## C$_4$N$_4$S$_3$ (No. 60), (1 1 0) facet
r2SCAN+rVV10 results
surface energy γ: 0.14 J m-2